Computed values

According to HSE06 hybrid DFT, NbAuAl (P63/mmc) has an E_form of -0.3 eV/atom.
At the DFT-LDA level, ZrSn2S4Se2 (Cm, No. 8) (remark: doubtful: it includes the strain energy of another functional's geometry) shows an E_form of -0.8 eV/atom.
At the DFT (PBEsol) level, InGaAl4P2Bi4 (Cm, No. 8) shows an E_form of 0.0 eV/atom.
According to rVV10, Zr2S3Te (P3m1, No. 156) has an E_form of -1.5 eV/atom.
At the r2SCAN meta-GGA level, TiNb2Ru2N5 (P3m1, No. 156) shows an E_form of -0.5 eV/atom.
At the DFT (PBEsol) level, GaAl2As3 (Pmn21) shows an E_form of -0.4 eV/atom.
At the rev-vdW-DF2 level, Ta4SnC2As (P-6m2, No. 187) shows an E_form of -0.5 eV/atom.
At the optB86b-vdW level, Rh2Al2Sn (P-3m1, No. 164) shows an E_form of -0.6 eV/atom.